Simulation summary

formula, case, functional, remark, Mo 3d5/2 core-electron binding energy (CEBE) from E_F on a scale anchored to one measured line [eV], Mo 3d5/2 CLS relative to the substrate component [eV]
bare Mo(110) surface, "surface Mo atom (bonded to 10 Mo, and to O, Cl and Mo of the adsorbate; 0.2 Å above the adsorbate-free surface's top heavy atom) beside reacted MoO2Cl2 (split into ClMo (on Mo), 2 × O (on Mo) and Cl (on Mo)), θ = 0.89 nm⁻²", PBEsol ΔSCF on r²SCAN+rVV10 geometries, "its lab check passed, but had no case like this; other products may be lower", 227.94, 0.05